DFT results

| crystal | symmetry | case | functional | result |
|---|---|---|---|---|
| HfZr2VN4 | #187 | - | r2SCAN | mass density 8.763 g/cm^3; mean nearest-neighbor separation 2.213 angstrom; unit-cell edge length a 3.078 angstrom; lattice parameter c 10.81 angstrom; average of the 6 shortest interatomic distances from the V site 2.155 angstrom |
| ordered Li3Sb0.5As0.5 | #187 | (1,1) superlattice | PBEsol | mass density 2.823 g/cm^3; mean nearest-neighbor separation 2.583 angstrom; unit-cell edge length a 4.497 angstrom; lattice parameter c 8.003 angstrom; average distance d_avg from Sb to the 11 nearest atoms 2.810 angstrom; average distance d_avg from As to the 11 nearest atoms 2.759 angstrom |
| CaSn3PbS5 | Imm2 | - | HSE06 | mass density 5.101 g/cm^3; mean nearest-neighbor separation 2.855 angstrom; unit-cell edge length a 4.116 angstrom; b lattice parameter 5.833 angstrom; lattice parameter c 20.71 angstrom; average distance d_avg from Pb to the 6 nearest atoms 2.965 angstrom |
| MgGe2S2Se | #139 | - | HSE06 | mass density 4.356 g/cm^3; mean nearest-neighbor separation 2.683 angstrom; unit-cell edge length a 3.825 angstrom; lattice parameter c 16.29 angstrom; average of the 6 shortest interatomic distances from the Ge site 2.718 angstrom |
| ScInAu2O6 | #10 | - | r2SCAN | mass density 8.242 g/cm^3; mean nearest-neighbor separation 2.017 angstrom; unit-cell edge length a 6.489 angstrom; b lattice parameter 3.187 angstrom; lattice parameter c 6.496 angstrom; angle β between the conventional lattice vectors a and c 103.0 ° |
| Sr3FeNb2O9 | P-3m1 | - | PBEsol | mass density 5.668 g/cm^3; mean nearest-neighbor separation 2.132 angstrom; unit-cell edge length a 5.632 angstrom; lattice parameter c 6.917 angstrom; average of the 12 shortest interatomic distances from the Sr site 2.819 angstrom |
| MgZnCd2Te4 | Pm | - | r2SCAN | mass density 5.166 g/cm^3; mean nearest-neighbor separation 2.735 angstrom; unit-cell edge length a 7.449 angstrom; b lattice parameter 4.529 angstrom; lattice parameter c 7.860 angstrom; angle β between the conventional lattice vectors a and c 90.09 ° |
| Ti2NSb | #160 | - | r2SCAN | mass density 6.638 g/cm^3; mean nearest-neighbor separation 2.308 angstrom; unit-cell edge length a 3.239 angstrom; lattice parameter c 19.13 angstrom; average of the 6 shortest interatomic distances from the Sb site 2.859 angstrom |